Simulation summary

Ta2NbC3 (P-6m2), neutral point defect V_Nb, 36-atom cell, chemical potentials of the pure elements by PET-OMAD-S (machine-learned potential) → energy of formation 5.2 eV